formula; case; method; remark; ETS relative to the separated reactants [eV]; barrier height measured from the adsorbed state [eV]
amorphous Si₃N₄ surface with 4.3 NH₂ nm⁻² and 4.3 NH nm⁻²; "reaction [C4H11O3Si]* + Mo(CO)6 → [C4H11O3Si]Mo(CO)5* + CO at a full inhibitor layer of butyltrihydroxysilane (bound by Si(nBu)(OH)3 + NH2* → SiC4H11O3* + NH3; 3.4 per nm²), 1.16 nm² cell"; ωB97M-V//r2SCAN+rVV10; "not checked against measurements; from a constrained structure, not a true saddle; its edge-sharing tetrahedra may be unusually reactive; one patch of a glass that a learned potential made; the slab has a lower form"; 1.03; 1.59